{"formula": "Ra2NbVO6", "sg": "I4/mmm", "xc": "r²SCAN+U", "in-plane (ab) hole effective mass [m_0]": 6.3, "effective mass of holes in the c direction [m_0]": 5.7}
{"formula": "tetragonal AlCu2InS4", "sg": "I-42m", "xc": "r2SCAN meta-GGA", "in-plane (ab) hole effective mass [m_0]": 0.93, "effective mass of holes in the c direction [m_0]": 1.4}